Relaxed structures from a DFT study of these cases:
- (cyclopentadienyl)tris(dimethylamido)hafnium adsorbed on a full inhibitor layer of thiophene (bound by thiophene → C4H3S* + ½ H2; 4.7 per nm²) on bare Cu(111)
- the reaction HfCp(NMe2)3 → C11H22HfN3* + H* (by C-H scission; HfCp(NMe2)3 = (cyclopentadienyl)tris(dimethylamido)hafnium) at a full inhibitor layer of thiophene (bound by thiophene → C4H3S* + ½ H2; 4.7 per nm²) on bare Cu(111)
- the reaction HfCp(NMe2)3 → Hf(C5H5)(NMe2)2* + NMe2* (HfCp(NMe2)3 = (cyclopentadienyl)tris(dimethylamido)hafnium) at a full inhibitor layer of thiophene (bound by thiophene → C4H3S* + ½ H2; 4.7 per nm²) on bare Cu(111)
- the reaction [C4H3S]* + HfCp(NMe2)3 → NMe2* + [C4H3S]Hf(C5H5)(NMe2)2* (HfCp(NMe2)3 = (cyclopentadienyl)tris(dimethylamido)hafnium) at a full inhibitor layer of thiophene (bound by thiophene → C4H3S* + ½ H2; 4.7 per nm²) on bare Cu(111)
- (cyclopentadienyl)tris(dimethylamido)hafnium adsorbed on a full inhibitor layer of thiophene (bound by thiophene → C4H3S* + ½ H2; 4.7 per nm²), less one molecule per cell, on bare Cu(111)
- the reaction HfCp(NMe2)3 → C11H22HfN3* + H* (by C-H scission; HfCp(NMe2)3 = (cyclopentadienyl)tris(dimethylamido)hafnium) at a full inhibitor layer of thiophene (bound by thiophene → C4H3S* + ½ H2; 4.7 per nm²), less one molecule per cell, on bare Cu(111)
- the reaction HfCp(NMe2)3 → Hf(C5H5)(NMe2)2* + NMe2* (HfCp(NMe2)3 = (cyclopentadienyl)tris(dimethylamido)hafnium) at a full inhibitor layer of thiophene (bound by thiophene → C4H3S* + ½ H2; 4.7 per nm²), less one molecule per cell, on bare Cu(111)
- the reaction [C4H3S]* + HfCp(NMe2)3 → NMe2* + [C4H3S]Hf(C5H5)(NMe2)2* (HfCp(NMe2)3 = (cyclopentadienyl)tris(dimethylamido)hafnium) at a full inhibitor layer of thiophene (bound by thiophene → C4H3S* + ½ H2; 4.7 per nm²), less one molecule per cell, on bare Cu(111)

They can include metastable forms and reference structures, such as a clean host or a free molecule. Learned potentials proposed many of the starting structures, and made any amorphous part.

A slab (C39Cu108H44HfN3S7), relaxed in r2SCAN+rVV10 with the first 54 atoms held:
202
Lattice="13.0813 0 0 -6.5407 11.3288 0 0 0 30" pbc="T T F"
Cu 2.907 0 6
Cu 7.267 0 6
Cu 11.628 0 6
Cu 0.727 1.259 6
Cu 5.087 1.259 6
Cu 9.448 1.259 6
Cu -1.454 2.518 6
Cu 2.907 2.518 6
Cu 7.267 2.518 6
Cu 0.727 3.776 6
Cu 5.087 3.776 6
Cu 9.448 3.776 6
Cu -1.454 5.035 6
Cu 2.907 5.035 6
Cu 7.267 5.035 6
Cu -3.634 6.294 6
Cu 0.727 6.294 6
Cu 5.087 6.294 6
Cu -1.454 7.553 6
Cu 2.907 7.553 6
Cu 7.267 7.553 6
Cu -3.634 8.811 6
Cu 0.727 8.811 6
Cu 5.087 8.811 6
Cu -5.814 10.07 6
Cu -1.453 10.07 6
Cu 2.907 10.07 6
Cu 1.454 0 8.056
Cu 5.814 0 8.056
Cu 10.174 0 8.056
Cu -0.727 1.259 8.056
Cu 3.634 1.259 8.056
Cu 7.994 1.259 8.056
Cu 1.454 2.518 8.056
Cu 5.814 2.518 8.056
Cu 10.174 2.518 8.056
Cu -0.727 3.776 8.056
Cu 3.634 3.776 8.056
Cu 7.994 3.776 8.056
Cu -2.907 5.035 8.056
Cu 1.454 5.035 8.056
Cu 5.814 5.035 8.056
Cu -0.727 6.294 8.056
Cu 3.634 6.294 8.056
Cu 7.994 6.294 8.056
Cu -2.907 7.553 8.056
Cu 1.454 7.553 8.056
Cu 5.814 7.553 8.056
Cu -5.087 8.811 8.056
Cu -0.727 8.811 8.056
Cu 3.634 8.811 8.056
Cu -2.907 10.07 8.056
Cu 1.454 10.07 8.056
Cu 5.814 10.07 8.056
Cu 2.168 1.237 10.088
Cu 6.518 1.236 10.074
Cu 10.89 1.278 10.123
Cu -0.021 2.486 10.108
Cu 4.361 2.494 10.077
Cu 8.733 2.476 10.113
Cu -2.179 3.773 10.083
Cu 2.178 3.769 10.059
Cu 6.516 3.752 10.084
Cu 4.393 5.03 10.143
Cu 8.714 5.021 10.068
Cu -0.013 5.05 10.127
Cu -2.175 6.274 10.126
Cu 2.171 6.289 10.076
Cu 6.538 6.295 10.077
Cu -0.015 7.527 10.119
Cu 4.335 7.519 10.142
Cu 8.694 7.566 10.128
Cu -2.193 8.792 10.087
Cu 2.198 8.802 10.135
Cu 6.536 8.808 10.113
Cu -0.028 10.043 10.082
Cu -4.357 10.052 10.14
Cu 4.336 10.053 10.093
Cu 2.177 11.311 10.083
Cu 6.535 11.313 10.085
Cu -2.208 11.327 10.202
Cu 0.763 3.765 12.042
Cu 11.615 -0.001 12.051
Cu 2.903 2.533 12.051
Cu 7.297 2.468 12.064
Cu 9.41 3.764 12.093
Cu 2.934 5.01 12.062
Cu 7.26 4.974 12.057
Cu 9.407 6.246 12.063
Cu 0.705 8.813 12.072
Cu 5.033 8.835 12.107
Cu 0.665 11.297 12.052
Cu 2.858 0.044 12.231
Cu 9.426 1.201 12.231
Cu 0.675 1.252 12.162
Cu 5.105 1.279 12.244
Cu -1.459 2.535 12.22
Cu 5.052 3.728 12.194
Cu -1.473 4.996 12.218
Cu 0.758 6.277 12.227
Cu 5.148 6.259 12.223
Cu -1.44 7.513 12.173
Cu 2.879 7.515 12.236
Cu 7.242 7.546 12.195
Cu -3.629 8.783 12.2
Cu -1.457 10.026 12.169
Cu 2.858 10.076 12.237
Cu 7.212 10.05 12.158
C 1.676 0.289 13.813
C -2.477 8.78 13.815
C 5.137 2.403 13.915
C -1.668 3.626 13.882
C 1.846 6.678 13.886
C 6.135 6.98 13.858
C 2.837 11.258 13.886
H 1.452 2.415 14.294
H -2.008 10.829 14.436
S 6.384 3.466 14.523
H 7.963 5.967 14.501
H 4.935 11.168 14.461
C 1.203 1.39 14.55
H 0.247 4.416 14.564
S -2.267 7.249 14.643
H 1.012 8.555 14.614
S 9.888 3.411 14.711
S 2.648 5.357 14.72
S 4.987 7.964 14.723
C -1.951 9.769 14.66
S -5.35 10.184 14.697
S 7.92 0.146 14.827
C -0.782 4.18 14.806
C 7.119 6.592 14.773
C 3.906 11.279 14.784
H 3.484 1.415 14.916
C 1.517 7.626 14.856
C 4.335 2.073 15.007
C 0.5 1.074 15.735
C -1.402 9.295 15.871
C -6.131 11.055 15.944
C -1.499 7.937 16.012
C 10.099 0.133 16.136
C 5.807 3.473 16.133
C -1.316 4.417 16.092
C 6.932 7.068 16.087
C 4.703 2.664 16.234
C 10.443 4.062 16.193
C 1.896 7.297 16.176
C 5.801 7.836 16.222
C 8.743 0.257 16.319
C 2.528 6.082 16.264
H 0.097 1.82 16.409
H -0.978 9.941 16.631
H -1.172 7.326 16.84
H 6.52 10.535 16.786
H 10.817 0.197 16.943
H 6.275 4.082 16.892
H -0.733 4.823 16.911
H 7.603 6.839 16.907
H 1.715 7.94 17.029
H 9.8 4.111 17.061
H 2.938 5.597 17.138
H 5.404 8.294 17.117
H -3.89 8.724 17.119
H 8.211 0.428 17.243
H 4.155 2.511 17.158
H -3.092 11.25 17.314
H 6.048 0.547 17.92
C -4.142 9.393 17.927
C -3.719 10.737 18.027
H 0.711 9.658 18.074
H -3.41 6.825 18.268
H -2.014 5.833 18.69
C 5.873 0.4 18.998
C -4.962 9.107 19.046
C -2.835 6.436 19.107
C 0.375 9.588 19.121
C -4.264 11.279 19.213
H 4.994 0.99 19.267
H 7.655 8.156 19.267
N -0.846 10.334 19.344
H 0.232 8.531 19.356
H 6.733 0.837 19.53
H 2.419 0.956 19.582
H 9.608 5.741 19.677
H 1.199 9.969 19.745
C -5.036 10.271 19.845
N -2.329 7.499 19.944
Hf -2.619 9.527 19.957
H -0.634 6.394 20.576
H -5.567 10.373 20.779
C -1.497 6.934 20.997
H -2.059 6.213 21.611
H -1.117 7.716 21.657
N -2.55 9.954 21.955
H -0.917 11.261 21.98
H -4.182 8.675 22.313
C -1.677 10.868 22.656
C -3.552 9.399 22.84
H 4.311 0.39 23.086
H -4.213 10.173 23.264
H -1.163 10.369 23.492
H -3.09 8.87 23.687

A slab (C39Cu108H44HfN3S7), relaxed in r2SCAN+rVV10 with the first 54 atoms held:
202
Lattice="13.0813 0 0 -6.5407 11.3288 0 0 0 30" pbc="T T F"
Cu 2.907 0 6
Cu 7.267 0 6
Cu 11.628 0 6
Cu 0.727 1.259 6
Cu 5.087 1.259 6
Cu 9.448 1.259 6
Cu -1.454 2.518 6
Cu 2.907 2.518 6
Cu 7.267 2.518 6
Cu 0.727 3.776 6
Cu 5.087 3.776 6
Cu 9.448 3.776 6
Cu -1.454 5.035 6
Cu 2.907 5.035 6
Cu 7.267 5.035 6
Cu -3.634 6.294 6
Cu 0.727 6.294 6
Cu 5.087 6.294 6
Cu -1.454 7.553 6
Cu 2.907 7.553 6
Cu 7.267 7.553 6
Cu -3.634 8.811 6
Cu 0.727 8.811 6
Cu 5.087 8.811 6
Cu -5.814 10.07 6
Cu -1.453 10.07 6
Cu 2.907 10.07 6
Cu 1.454 0 8.056
Cu 5.814 0 8.056
Cu 10.174 0 8.056
Cu -0.727 1.259 8.056
Cu 3.634 1.259 8.056
Cu 7.994 1.259 8.056
Cu 1.454 2.518 8.056
Cu 5.814 2.518 8.056
Cu 10.174 2.518 8.056
Cu -0.727 3.776 8.056
Cu 3.634 3.776 8.056
Cu 7.994 3.776 8.056
Cu -2.907 5.035 8.056
Cu 1.454 5.035 8.056
Cu 5.814 5.035 8.056
Cu -0.727 6.294 8.056
Cu 3.634 6.294 8.056
Cu 7.994 6.294 8.056
Cu -2.907 7.553 8.056
Cu 1.454 7.553 8.056
Cu 5.814 7.553 8.056
Cu -5.087 8.811 8.056
Cu -0.727 8.811 8.056
Cu 3.634 8.811 8.056
Cu -2.907 10.07 8.056
Cu 1.454 10.07 8.056
Cu 5.814 10.07 8.056
Cu 8.731 5.028 10.04
Cu -0.002 0.007 10.096
Cu 4.36 0.007 10.134
Cu 2.15 1.239 10.084
Cu 6.517 1.25 10.08
Cu 10.883 1.258 10.102
Cu -0.007 2.499 10.112
Cu 4.348 2.507 10.083
Cu 8.73 2.482 10.122
Cu -2.181 3.781 10.115
Cu 2.166 3.774 10.072
Cu 6.528 3.764 10.087
Cu 4.397 5.022 10.139
Cu -2.177 6.267 10.137
Cu 2.175 6.284 10.084
Cu 6.546 6.289 10.093
Cu 0.005 7.525 10.105
Cu 4.33 7.521 10.137
Cu -2.185 8.791 10.095
Cu 2.209 8.804 10.146
Cu 6.527 8.783 10.098
Cu -4.362 10.047 10.084
Cu -0.028 10.042 10.088
Cu 4.351 10.054 10.096
Cu 2.176 11.31 10.081
Cu -0.016 5.05 10.16
Cu -4.363 7.562 10.169
Cu 2.864 0.013 12.083
Cu 2.86 2.498 12.05
Cu 7.28 2.454 12.083
Cu 11.614 2.493 12.115
Cu 9.406 3.735 12.134
Cu 0.739 3.767 12.105
Cu 2.948 4.979 12.06
Cu 7.295 4.98 12.063
Cu 9.45 6.249 12.136
Cu -1.418 7.503 12.12
Cu 0.713 8.825 12.078
Cu 5.006 8.814 12.114
Cu 7.245 10.055 12.064
Cu 0.658 11.312 12.05
Cu 5.101 11.318 12.073
Cu 5.062 1.298 12.229
Cu 5.097 3.73 12.22
Cu 0.761 6.299 12.24
Cu 5.123 6.27 12.193
Cu 7.293 7.539 12.213
Cu -3.638 8.858 12.229
Cu -1.461 10.071 12.174
Cu 2.881 10.086 12.224
Cu 9.436 1.198 12.252
Cu 0.703 1.257 12.269
Cu -1.44 4.968 12.294
Cu 2.864 7.487 12.266
H 8.641 5.024 13.046
C 6.219 7.243 13.819
C -2.513 9.352 13.825
C 5.151 2.697 13.934
C 1.897 6.678 13.932
C 2.995 11.266 13.912
C 0.809 1.259 14.197
C -1.656 4.563 14.191
H 3.078 2.362 14.532
H 6.251 5.181 14.534
S -2.019 7.83 14.507
S 5.476 8.688 14.474
H 4.223 0.07 14.558
H 11.576 0.285 14.617
S 2.305 5.134 14.637
C 5.908 6.196 14.692
C -2.122 10.349 14.719
C 4.117 2.426 14.834
S 10.454 3.253 14.769
H 8.691 6.423 14.807
H 1.332 8.57 14.835
S 1.503 11.022 14.777
C 10.542 0.078 14.873
S 6.635 2.685 14.856
H 0.252 3.215 14.939
C 1.617 7.539 14.992
S -5.236 11.141 14.99
C 0.573 2.212 15.174
H -0.356 5.965 15.203
C -1.068 5.158 15.296
H -4.642 8.441 15.349
C 8.527 6.071 15.822
C 5.109 6.557 15.804
C 4.756 7.88 15.806
C -1.317 8.522 15.914
C -1.46 9.884 15.883
H 8.546 5.002 15.995
C 4.514 2.206 16.171
C 3.573 11.313 16.212
C 5.872 2.305 16.342
C 2.081 5.643 16.252
C 1.72 6.967 16.28
C 2.217 11.098 16.327
C 10.819 3.515 16.428
C -4.752 8.319 16.426
C 0.781 1.771 16.502
C -1.41 4.584 16.546
H 4.118 8.416 16.491
C 1.185 0.46 16.573
H 4.788 5.849 16.558
H -0.856 7.904 16.669
H 7.376 8.754 16.723
H -1.109 10.551 16.663
N 8.344 6.894 16.788
H -3.935 8.837 16.934
H 3.815 1.956 16.962
H 10.787 0.085 17.057
H 2.211 4.955 17.076
H 6.442 2.137 17.244
H 10.45 2.846 17.191
H 1.529 7.518 17.196
H 1.632 10.977 17.228
H 0.628 2.4 17.371
H 8.129 3.72 17.474
H -0.993 4.922 17.491
H -5.113 11.209 17.452
H 5.561 9.271 18.177
C 7.973 4.096 18.473
H -2.471 6.857 18.474
H 5.763 4.17 18.626
H 4.084 7.377 18.629
Hf 7.872 6.587 18.919
H -2.007 8.489 18.925
H 7.166 9.311 18.918
C 6.725 4.321 19.093
C 6.142 8.954 19.053
H 10.055 4.365 19.209
N 6.1 7.502 19.219
C -2.494 7.579 19.3
C 8.993 4.42 19.4
C 4.736 7.081 19.462
H 4.667 6 19.568
N -3.859 7.854 19.719
H 5.729 9.458 19.937
H -1.882 7.176 20.121
C 6.971 4.799 20.403
H 4.336 7.546 20.374
H -3.498 9.78 20.497
C 8.375 4.854 20.597
C -3.918 8.81 20.799
H 6.224 5.082 21.129
H -4.95 8.971 21.113
H 8.881 5.18 21.493
H -3.346 8.467 21.674

A slab (C39Cu108H44HfN3S7), relaxed in r2SCAN+rVV10 with the first 54 atoms held:
202
Lattice="13.0813 0 0 -6.5407 11.3288 0 0 0 30" pbc="T T F"
Cu 2.907 0 6
Cu 7.267 0 6
Cu 11.628 0 6
Cu 0.727 1.259 6
Cu 5.087 1.259 6
Cu 9.448 1.259 6
Cu -1.454 2.518 6
Cu 2.907 2.518 6
Cu 7.267 2.518 6
Cu 0.727 3.776 6
Cu 5.087 3.776 6
Cu 9.448 3.776 6
Cu -1.454 5.035 6
Cu 2.907 5.035 6
Cu 7.267 5.035 6
Cu -3.634 6.294 6
Cu 0.727 6.294 6
Cu 5.087 6.294 6
Cu -1.454 7.553 6
Cu 2.907 7.553 6
Cu 7.267 7.553 6
Cu -3.634 8.811 6
Cu 0.727 8.811 6
Cu 5.087 8.811 6
Cu -5.814 10.07 6
Cu -1.453 10.07 6
Cu 2.907 10.07 6
Cu 1.454 0 8.056
Cu 5.814 0 8.056
Cu 10.174 0 8.056
Cu -0.727 1.259 8.056
Cu 3.634 1.259 8.056
Cu 7.994 1.259 8.056
Cu 1.454 2.518 8.056
Cu 5.814 2.518 8.056
Cu 10.174 2.518 8.056
Cu -0.727 3.776 8.056
Cu 3.634 3.776 8.056
Cu 7.994 3.776 8.056
Cu -2.907 5.035 8.056
Cu 1.454 5.035 8.056
Cu 5.814 5.035 8.056
Cu -0.727 6.294 8.056
Cu 3.634 6.294 8.056
Cu 7.994 6.294 8.056
Cu -2.907 7.553 8.056
Cu 1.454 7.553 8.056
Cu 5.814 7.553 8.056
Cu -5.087 8.811 8.056
Cu -0.727 8.811 8.056
Cu 3.634 8.811 8.056
Cu -2.907 10.07 8.056
Cu 1.454 10.07 8.056
Cu 5.814 10.07 8.056
Cu 8.731 5.034 10.048
Cu 4.364 0.011 10.129
Cu 13.078 0.002 10.091
Cu 2.153 1.237 10.082
Cu 6.526 1.27 10.1
Cu 10.882 1.254 10.104
Cu -0.007 2.496 10.104
Cu 4.351 2.508 10.084
Cu 8.73 2.47 10.099
Cu 2.163 3.772 10.065
Cu 6.519 3.763 10.073
Cu 10.894 3.775 10.111
Cu 4.397 5.015 10.143
Cu -2.167 6.266 10.112
Cu 2.173 6.281 10.078
Cu 6.547 6.285 10.098
Cu 0.004 7.527 10.095
Cu 4.327 7.514 10.131
Cu -2.187 8.793 10.089
Cu 2.208 8.802 10.142
Cu 6.521 8.781 10.095
Cu -4.36 10.046 10.088
Cu -0.03 10.046 10.083
Cu 4.349 10.053 10.09
Cu 2.173 11.308 10.078
Cu -0.021 5.046 10.157
Cu -4.371 7.574 10.164
Cu 7.197 -0.001 12.046
Cu 2.852 2.497 12.04
Cu 2.87 0.012 12.081
Cu 7.298 2.489 12.115
Cu 11.615 2.484 12.107
Cu 9.421 3.743 12.115
Cu 0.726 3.764 12.095
Cu 2.937 4.98 12.053
Cu 7.303 4.997 12.062
Cu -3.612 6.281 12.081
Cu -1.414 7.505 12.1
Cu 0.708 8.829 12.069
Cu 5.002 8.801 12.097
Cu 7.246 10.032 12.061
Cu 5.105 11.307 12.071
Cu 0.701 1.245 12.25
Cu 9.444 1.172 12.244
Cu 5.068 1.301 12.236
Cu 5.077 3.718 12.244
Cu 0.74 6.29 12.221
Cu 5.117 6.256 12.185
Cu 7.31 7.509 12.226
Cu -3.625 8.863 12.244
Cu -1.464 10.072 12.165
Cu 2.877 10.071 12.214
Cu -1.488 4.963 12.297
Cu 2.848 7.476 12.264
H 7.973 3.79 13.031
C 6.213 7.192 13.816
C -2.478 9.39 13.84
C 1.832 6.668 13.921
C 2.953 11.203 13.91
C 5.053 2.644 13.96
C 0.751 1.198 14.174
C -1.75 4.522 14.183
H 2.929 2.389 14.404
S 5.415 8.62 14.449
S -1.986 7.868 14.522
H 4.18 0.097 14.613
S 2.227 5.12 14.627
H 6.286 5.137 14.55
H 11.528 0.168 14.656
S 10.427 3.156 14.748
C 5.907 6.142 14.687
H 8.814 6.292 14.734
S 1.436 11.017 14.743
C 3.943 2.433 14.783
H 1.278 8.564 14.825
C -2.159 10.377 14.772
H 0.184 3.141 14.944
S -5.315 11.061 14.946
C 3.943 11.323 14.89
S 6.454 2.602 15.011
C 1.555 7.531 14.98
C 0.491 2.13 15.166
H -0.472 5.938 15.211
H -4.702 8.304 15.206
C -1.16 5.109 15.295
C 8.691 5.965 15.766
C 5.081 6.489 15.783
C 4.692 7.803 15.77
H 8.817 4.912 15.987
C -1.377 8.547 15.975
C -1.552 9.907 15.961
C 4.212 2.242 16.154
C 2.009 5.632 16.243
C 3.481 11.256 16.22
C 1.655 6.959 16.268
C 8.264 8.205 16.285
C 2.116 11.087 16.308
C 5.556 2.299 16.433
C 10.82 3.386 16.403
H 4.033 8.328 16.444
C 1.058 0.343 16.54
C 0.657 1.655 16.488
C -1.45 4.486 16.534
H 4.764 5.775 16.535
H 7.27 8.559 16.557
N 8.404 6.8 16.693
H -0.943 7.925 16.743
H -4.056 8.806 16.787
H -1.26 10.566 16.771
H 3.441 2.038 16.887
H 10.678 0.011 17.08
H 2.137 4.947 17.068
H 10.484 2.687 17.154
H 1.468 7.513 17.183
H 1.507 11 17.196
H 6.044 2.149 17.385
H 0.485 2.265 17.368
H 7.962 3.659 17.372
H -5.259 11.075 17.412
H -1.018 4.811 17.477
H 5.627 9.214 18.073
C 7.883 4.037 18.381
H -2.369 6.642 18.56
H 4.123 7.344 18.624
H 5.691 4.216 18.654
H 7.264 9.224 18.741
Hf 7.914 6.526 18.83
C 6.236 8.904 18.933
H 10.012 4.211 19.004
H -1.865 8.276 18.966
C 6.683 4.318 19.068
N 6.158 7.461 19.146
C 8.965 4.315 19.251
C -2.418 7.406 19.345
C 4.795 7.085 19.454
H 4.709 6.016 19.631
N -3.794 7.761 19.648
H 5.881 9.448 19.82
H -1.889 7.021 20.23
H 4.434 7.615 20.347
H -3.409 9.723 20.31
C 7.02 4.782 20.363
C 8.433 4.772 20.481
C -3.873 8.789 20.659
H -4.911 8.999 20.918
H 6.327 5.098 21.128
H 9.003 5.071 21.348
H -3.349 8.488 21.579

A slab (C35Cu108H41HfN3S6), relaxed in r2SCAN+rVV10 with the first 54 atoms held:
194
Lattice="13.0813 0 0 -6.5407 11.3288 0 0 0 30" pbc="T T F"
Cu 2.907 0 6
Cu 7.267 0 6
Cu 11.628 0 6
Cu 0.727 1.259 6
Cu 5.087 1.259 6
Cu 9.448 1.259 6
Cu -1.454 2.518 6
Cu 2.907 2.518 6
Cu 7.267 2.518 6
Cu 0.727 3.776 6
Cu 5.087 3.776 6
Cu 9.448 3.776 6
Cu -1.454 5.035 6
Cu 2.907 5.035 6
Cu 7.267 5.035 6
Cu -3.634 6.294 6
Cu 0.727 6.294 6
Cu 5.087 6.294 6
Cu -1.454 7.553 6
Cu 2.907 7.553 6
Cu 7.267 7.553 6
Cu -3.634 8.811 6
Cu 0.727 8.811 6
Cu 5.087 8.811 6
Cu -5.814 10.07 6
Cu -1.453 10.07 6
Cu 2.907 10.07 6
Cu 1.454 0 8.056
Cu 5.814 0 8.056
Cu 10.174 0 8.056
Cu -0.727 1.259 8.056
Cu 3.634 1.259 8.056
Cu 7.994 1.259 8.056
Cu 1.454 2.518 8.056
Cu 5.814 2.518 8.056
Cu 10.174 2.518 8.056
Cu -0.727 3.776 8.056
Cu 3.634 3.776 8.056
Cu 7.994 3.776 8.056
Cu -2.907 5.035 8.056
Cu 1.454 5.035 8.056
Cu 5.814 5.035 8.056
Cu -0.727 6.294 8.056
Cu 3.634 6.294 8.056
Cu 7.994 6.294 8.056
Cu -2.907 7.553 8.056
Cu 1.454 7.553 8.056
Cu 5.814 7.553 8.056
Cu -5.087 8.811 8.056
Cu -0.727 8.811 8.056
Cu 3.634 8.811 8.056
Cu -2.907 10.07 8.056
Cu 1.454 10.07 8.056
Cu 5.814 10.07 8.056
Cu 6.499 1.238 10.123
Cu 2.178 1.253 10.082
Cu -0.03 2.511 10.081
Cu 4.361 2.507 10.085
Cu 8.713 2.475 10.099
Cu 2.193 3.753 10.103
Cu 6.534 3.786 10.092
Cu 10.897 3.767 10.087
Cu 0.012 5.043 10.117
Cu 4.362 5.044 10.128
Cu 8.707 5.029 10.096
Cu -2.162 6.252 10.116
Cu 2.188 6.287 10.094
Cu 6.538 6.301 10.09
Cu 0.015 7.527 10.095
Cu -4.356 7.556 10.125
Cu -2.183 8.773 10.079
Cu 2.214 8.814 10.122
Cu 6.535 8.79 10.088
Cu -4.368 10.058 10.081
Cu -0.027 10.053 10.115
Cu 4.333 10.067 10.098
Cu -2.187 11.291 10.11
Cu 2.155 11.309 10.119
Cu 6.514 11.317 10.06
Cu 10.874 1.275 10.153
Cu 4.349 7.518 10.167
Cu 7.157 0.003 12.148
Cu 11.648 0.01 12.097
Cu 0.696 1.239 12.071
Cu 7.232 2.523 12.079
Cu 0.763 3.731 12.065
Cu 9.396 3.746 12.075
Cu 5.098 3.765 12.104
Cu 2.918 4.979 12.123
Cu -3.602 6.261 12.099
Cu -1.387 7.473 12.101
Cu 7.305 7.581 12.144
Cu 0.735 8.809 12.054
Cu 5.073 8.834 12.091
Cu 7.229 10.093 12.086
Cu -3.703 11.318 12.102
Cu 4.984 1.194 12.192
Cu 9.384 1.247 12.222
Cu 2.899 2.488 12.182
Cu 11.606 2.513 12.24
Cu -1.397 4.952 12.206
Cu 7.292 5.059 12.157
Cu 0.784 6.267 12.203
Cu 2.917 7.565 12.24
Cu -3.667 8.881 12.158
Cu -1.502 9.961 12.201
Cu 5.14 6.25 12.255
Cu 2.947 10.097 12.257
C 3.961 1.852 13.848
C 6.417 6.239 13.836
C 2.021 6.824 13.845
C -2.555 9.049 13.833
C -1.308 3.777 13.885
C 2.503 11.126 13.882
S -2.604 7.364 14.318
H 0.701 3.174 14.496
S 6.498 7.87 14.479
S 0.889 10.739 14.468
S 5.209 2.834 14.561
H 7.211 4.361 14.632
S 2.961 5.55 14.604
H 0.306 7.972 14.556
C 9.547 0.779 14.741
H 2.122 1.015 14.672
H 10.552 1.174 14.653
C 3.009 1.616 14.846
C -0.311 3.428 14.802
S 10.334 4.121 14.812
C 7.082 5.428 14.766
C 1.018 7.178 14.751
H -6.069 10.545 14.926
C -2.265 9.787 14.976
H 5.241 10.48 15.022
H -2.187 10.866 14.961
H 12.641 0.671 15.328
H 3.887 8.818 15.454
C 6.13 10.909 15.485
C 7.456 0.555 15.748
C 8.662 1.196 15.772
C 7.619 6.1 15.888
C 7.391 7.45 15.878
C 2.002 5.506 16.02
C 1.017 6.452 15.962
C -2.231 7.674 15.967
C 3.295 2.212 16.096
C 4.466 2.929 16.102
C -0.707 3.43 16.155
C -2.079 9.022 16.155
C -2.02 3.79 16.326
H 6.621 0.662 16.424
H 8.93 1.931 16.521
C 3.704 8.583 16.492
H 7.652 8.198 16.615
H 8.16 5.597 16.682
H -2.18 6.871 16.687
H 2.245 4.84 16.833
H 0.322 6.637 16.77
H 4.94 6.764 16.818
H 4.924 3.466 16.92
N 6.219 10.584 16.886
H -4.749 10.809 16.913
H 2.659 2.109 16.967
H -0.045 3.187 16.977
H -1.849 9.459 17.121
H 2.279 10.178 17.104
C 4.246 7.492 17.211
H 0.869 0.943 17.307
H 10.514 3.871 17.254
C 2.831 9.285 17.354
C -5.652 11.177 17.429
H 11.468 1.375 18.057
Hf 5.14 9.596 18.321
C 3.716 7.525 18.521
H -5.536 10.972 18.495
C 2.839 8.635 18.61
H 6.365 6.664 18.731
C 11.07 1.248 19.065
H 10.012 1.564 19.051
H 3.948 6.836 19.32
H 7.988 7.123 19.25
C 6.916 7.227 19.485
N 6.519 8.617 19.507
H 2.288 8.943 19.487
N 4.673 11.205 19.492
H 11.6 1.941 19.739
H -4.697 9.329 20.23
H 6.759 6.742 20.462
C 7.313 9.329 20.493
H 6.985 10.366 20.586
C 4.129 10.999 20.817
H 3.056 11.244 20.87
H 4.252 9.957 21.13
H 7.23 8.86 21.486
H 11.182 0.295 21.564
